{"compound": "Al1 Mg2 Si3", "space_group": "P4/mmm", "method": "DFT (PBEsol)", "volume [Å³/atom]": 16.4}